{"formula": "MoGaSb", "sg": "I4mm", "xc": "r²SCAN+SOC", "density of states within about 0.4 eV of the Fermi energy [states/eV per atom]": 0.194}
{"formula": "Hf4VS6Se4", "sg": "P3m1", "case": "on the lattice of Hf4ZrS6Se4", "xc": "r²SCAN+D3(BJ)-ATM", "density of states within about 0.4 eV of the Fermi energy [states/eV per atom]": 0.185, "spin polarisation of the electronic states near the Fermi level [%]": 71.22, "highest spin magnetic moment among all atomic sites [μB]": 1.459}
{"formula": "tetragonal InBa2O3Br", "sg": "P4/nmm, tetragonal", "case": "+2% isotropic strain within the (001) plane", "xc": "PBEsol+D3(BJ)", "strain-induced change in total energy [meV per atom]": 7.710, "average in-plane stress (σxx + σyy)/2 (tensile > 0) [GPa]": 3.092}
{"formula": "Na2GaAlO4", "sg": "I-4", "xc": "HSE", "calculated smallest valence-to-conduction band gap at the same k-point [eV]": 5.417}
{"formula": "tetragonal BaSr3S4", "sg": "P4/mmm, tetragonal", "xc": "GGA-PBEsol", "hole effective mass mh* harmonically averaged over directions [m₀]": 0.512, "shear modulus (VRH average) [GPa]": 31.49, "VRH-averaged elastic modulus E [GPa]": 78.37, "single-crystal elastic constant C11 [GPa]": 90.44, "single-crystal elastic constant C12 [GPa]": 44.38}
{"formula": "rhombohedral RuNb3Ti", "sg": "R3m, rhombohedral", "xc": "r²SCAN", "volume per atom [Å3/atom]": 16.6}
{"formula": "L12 Rh3Zr", "xc": "GGA-PBEsol", "density of states within about 0.2 eV of the Fermi energy [states/eV per atom]": 0.894, "avg. Fermi velocity vF [10⁵ m/s]": 4.363, "orientationally averaged unscreened plasma frequency [eV]": 6.123, "mean ρ0 × λ over crystal directions [10⁻¹⁶ Ω m²]": 7.086}
{"formula": "tetragonal Mg3BeTe4", "sg": "I-42m, tetragonal", "xc": "B3LYP+SOC", "calculated smallest valence-to-conduction band gap at the same k-point [eV]": 3.480}